formula, space group, case, theory, remark, result
rhombohedral KNbO3, R3m, -, RPBE, doubtful, hole mass (harmonic mean over directions) 1.834 m_e
spinel GeMg2O4, -, (001) plane strained biaxially by +1.5%, r2SCAN meta-GGA, doubtful, hole mass (harmonic mean over directions) 0.963 m_e
tetragonal AlAs2B, P-4m2, -, MS2, -, hole mass (harmonic mean over directions) 0.265 m_e
2H-S2Sn, P-3m1, (0001) plane strained biaxially by -0.5%, PBE+D3(BJ), -, hole mass (harmonic mean over directions) 0.773 m_e; shear modulus (Hill average) 23.31 GPa; Young's modulus (Hill average) 57.70 GPa; elastic constant C11 130.6 GPa; elastic constant C12 34.25 GPa
Ga3BP4, P-43m, -, DFT-LDA, -, hole mass (harmonic mean over directions) 0.321 m_e
half-Heusler ScNiSb, F-43m, at 7.5 GPa, DFT (PBEsol), doubtful: the gap is so narrow that the bands may be inverted, hole mass (harmonic mean over directions) 0.374 m_e
zincblende AlP, F-43m, uniaxial strain ε = +0.8% along [001], r2SCAN+D4, -, "hole mass (harmonic mean over directions) 0.367 m_e; energy relative to the unstrained cell 0.379 meV/atom; uniaxial stress, positive in tension 0.761 GPa"
monoclinic Al2GaPSb2, Cm, -, DFT-LDA, -, hole mass (harmonic mean over directions) 0.180 m_e